Crystal  Space group  System  Method  Remark  Result
Sn$_{2}$PbSi$_{5}$  P$\bar{4}$2m  uniaxial [001] strain of -2.25%, laterally clamped  vdW-DF3-opt1  -  DOS near E$_{F}$ (about ±0.2 eV) 0.024 states/eV per atom; elastic strain energy 4.271 meV atom⁻¹; uniaxial normal stress (compression negative) -2.256 GPa
Ti$_{3}$Sn  Pm$\bar{3}$n  -  PBEsol  -  DOS near E$_{F}$ (about ±0.2 eV) 1.644 states/eV per atom; isotropic shear modulus μ (Hill approximation) 37.64 GPa; E$_{Hill}$ 102.6 GPa; elastic stiffness coefficient c$_{11}$ 213.6 GPa; elastic stiffness coefficient c$_{12}$ 79.75 GPa; elastic stiffness coefficient c$_{44}$ 25.09 GPa
Hf$_{2}$TiMnAl$_{3}$  P6mm  uniaxial [11$\bar{2}$0] strain of +2%, laterally clamped  r2SCAN+rVV10  doubtful  DOS near E$_{F}$ (about ±0.2 eV) 0.460 states/eV per atom; spin polarisation near the Fermi level 37.44 %; largest atomic spin magnetic moment 3.435 μ_B; elastic strain energy 4.030 meV atom⁻¹; uniaxial normal stress (compression negative) 3.743 GPa
LaYPdZn  F-43m  -  HSE06  -  DOS near E$_{F}$ (about ±0.2 eV) 0.464 states/eV per atom; Fermi-surface average of v$_{F}$ 5.121 10⁵ m/s; isotropic shear modulus μ (Hill approximation) 19.27 GPa; E$_{Hill}$ 52.74 GPa; elastic stiffness coefficient c$_{11}$ 102.3 GPa; elastic stiffness coefficient c$_{12}$ 48.86 GPa